First-principles data

Q: What does scalar-relativistic CCSD(T) give for the B–Au pair (neutral atoms, isolated) (lowest-energy state found, classical scattering from the repulsive branch, as a function of c.m. collision energy) (remark: not checked against measurements)?
A: The σm at 100 eV is 2.60 Å², the σm at 300 eV is 1.56 Å², the σm at 1000 eV is 0.757 Å² and the σm at 3000 eV is 0.344 Å².

Task: estimate the scalar-relativistic MP2 result for the Tc–Te pair (neutral atoms, isolated) (lowest-energy state found, classical scattering from the repulsive branch, as a function of c.m. collision energy) (remark: not checked against measurements; less sure, as one determinant describes the pair poorly).
Answer: σm at 100 eV 5.42 Å², σm at 300 eV 3.48 Å², σm at 1000 eV 1.93 Å² and σm at 3000 eV 1.05 Å²

Q: What does scalar-relativistic MP2 give for the S–In pair (neutral atoms, isolated) (lowest-energy state found, classical scattering from the repulsive branch, as a function of c.m. collision energy) (remark: not checked against measurements)?
A: The σm at 100 eV is 3.98 Å², the σm at 300 eV is 2.42 Å² and the σm at 1000 eV is 1.29 Å².

Q: What does scalar-relativistic LDA give for an isolated pair of neutral S and Br atoms (lowest electronic state found, classical scattering by the repulsive part of the potential, by centre-of-mass energy) (remark: not checked against measurements)?
A: The σm at 100 eV is 3.76 Å², the σm at 300 eV is 2.20 Å², the σm at 1000 eV is 1.07 Å² and the σm at 3000 eV is 0.510 Å².